Calculated properties

When WAlGe (tungsten aluminum germanide) [I4mm] is calculated with r2SCAN, the lattice parameter a is 3.267 Å, the length of lattice vector c is 8.425 Å, the calculated density is 10.47 g/cm^3 and the average nearest-neighbor distance ⟨d$_{NN}$⟩ is 2.681 Å.
We ran r2SCAN on In$_3$Ga$_2$P$_2$Sb$_3$ [R3m] and found that its lattice parameter a is 4.331 Å, its length of lattice vector c is 53.41 Å, its calculated density is 5.230 g/cm^3 and its average nearest-neighbor distance ⟨d$_{NN}$⟩ is 2.613 Å.
We ran r2SCAN on Hf$_3$Zr$_3$PtPd intermetallic [R3] and found that its lattice parameter a is 7.676 Å, its length of lattice vector c is 9.391 Å, its calculated density is 11.54 g/cm^3 and its average nearest-neighbor distance ⟨d$_{NN}$⟩ is 2.770 Å.
Experimentally, Cr2N (P-31m) has a density of 6.51 g/cm³ (X-ray density). When Cr$_2$N (chromium nitride) [Pbcn] is calculated with PBEsol, the lattice parameter a is 4.375 Å, the unit cell dimension b is 5.456 Å, the length of lattice vector c is 4.675 Å, the calculated density is 7.023 g/cm^3 and the average nearest-neighbor distance ⟨d$_{NN}$⟩ is 1.890 Å.